First-principles data

When In(SeO3)(OH) [P-1, No. 2] is calculated with r2SCAN shifted to the HSE06 gap, the E_onset (direct absorption, α = 1/μm) is 5.20 eV, the computed onset energy in excess of the band gap E_g is 0.03 eV, the E_onset (direct absorption, α = 10/μm) is 5.55 eV, the direct absorption coefficient at 589 nm is 0.00 per μm and the ideal solar cell efficiency for a 0.5 μm thick absorber with direct absorption only is 0.0 %.
When Ba2AuIn2 [C2/m, No. 12] is calculated with r²SCAN, the DOS at E_F is 0.75 per eV per atom.